Computed values

transition-state theory on ωB97M-V//r2SCAN+rVV10 run on OH-terminated amorphous SiO2 (4.1 OH nm⁻²), (1,3-cyclohexadiene)(p-cymene)ruthenium adsorbed on a full inhibitor layer of (dimethylamino)trimethylsilane (bound by SiMe3(NMe2) + H* → SiC3H9* + C2H7N; 2.8 per nm²), less one molecule per cell,, 1.45 nm² periodic slab, gas held at 10 Pa (remark: not checked against measurements; one patch of a glass that a learned potential made; the slab has a lower form; with estimated vibrations) finished: log10 of the equilibrium fractional coverage of the molecular (non-dissociated) precursor state at 250 °C, ignoring its reactions = -5.7
HSE06 on r2SCAN+rVV10 geometries run on free-standing (-101) slab of monoclinic (P21/c) Hf0.5Zr0.5O2 with 8 cation layers, alternately stacked Hf and Zr planes, 1 × (3 O removed, 2 N put in their place) per side per 35 Å² cell (remark: not checked against measurements) finished: surface energy per unit area (mean of both faces, relative to the crystal and free NH3 and H2O at 0 K) = 3.2 J/m², relative energy (references: monoclinic P21/c bulk, free NH3 and free H2O, 0 K) = 880.7 meV per cation, total energy change from the clean film per replacement of 3 O by 2 N, with NH3 uptake and H2O release (exothermic if negative) = 3.961 eV, size of the vacuum-level shift from one face to the other = 0.01 eV, change in ionization potential relative to the bare film (from the bulk VBM, averaged over both surfaces) = 0.30 eV
B2GP-PLYP-D3(BJ)//ωB97X-D3(BJ) run on the gas-phase dissociative ionization e⁻ + VI2 → VI⁺ + I + 2 e⁻ (remark: not checked against measurements; includes a large, rough spin-orbit shift) finished: thermochemical onset at 0 K = 10.54 eV
r2SCAN+rVV10 run on bare Mo(110), reaction HfCl4 → HfCl3* + Cl* at a full inhibitor layer of butanethiol (bound by BuSH → C4H9S* + ½ H2; 5.9 per nm²), 1.54 nm² cell (remark: not checked against measurements; the inhibitors move aside, over an unknown barrier; the top may be a constrained point on the way into the layer) finished: transition-state energy referenced to the reactants at infinite separation = 3.02 eV, shift of the transition-state energy by the inhibitor, inhibited less uninhibited surface, each at its best site = 6.20 eV